DFT results

crystal  symmetry  theory  reflectivity at 450 nm [%]  reflectivity at 550 nm [%]  reflectivity at 633 nm [%]  reflectivity at 650 nm [%]
FeCo2Ni9  #123  r²SCAN  66  67  68  68
SrLaZn2  #123  r²SCAN  61  63  61  61
La3Fe2Si2N3  #139  r²SCAN  36  33  33  34
Ru2AlSn  #123  r²SCAN  45  41  34  33
YMnAl5  #123  r²SCAN  56  54  57  58
Sc2IrPdAl4  #38  r²SCAN  46  52  55  56
Mg2IrCu3  R-3m  r²SCAN  62  62  61  60
Ti4Ta2Nb2Mo  P-1  r²SCAN  50  49  56  57